Calculated properties

gaseous V(NtBu)F3 (name: (tert-butylimido)trifluorovanadium) was studied in ωB97X-D3(BJ), where its V-N internuclear distance equals 1.579 Å, its V–F distance (center to ligand) equals 1.742 Å, its smallest ∠(F–V–F) equals 111 degrees, its largest angle subtended at V by two F atoms equals 112 degrees, its smallest F–V–N valence angle equals 107 degrees and its maximum F-V-N angle equals 108 degrees.